When the Mo_In-Oᵢ associate in bixbyite indium oxide (space group Ia3̄, #206) (charge 0, spin 1/2, on the In site with 6 O at a mean 2.19 Å, about C1 symmetry, nucleus: Mo with 7 O at 1.80 to 2.38 Å, part of the defect and with the most spin) is calculated with DD-PBE0 on HSE06 geometries (remark: transition-metal guests' couplings missed their lab check; the orbital term is left out, and may be large), the A_iso(⁹⁵Mo) is 95.8 MHz and the molybdenum-95 axial hyperfine coupling b (A∥ = a + 2b) is 34.9 MHz.

We ran PBEsol on HSE06 geometries on Mo on Ti's site in tetragonal SrTiO3 (space group I4/mcm) (charge -1, spin 3/2, about C4h symmetry, nucleus: Mo with 6 O at 2.02 Å, part of the defect and with the most spin) (remark: transition-metal guests' couplings missed their lab check; some of the distortion may be the host's own; the orbital term is left out, and may be large) and found that its A_iso(⁹⁵Mo) is 40.6 MHz and its molybdenum-95 axial hyperfine coupling b (A∥ = a + 2b) is 0.05 MHz.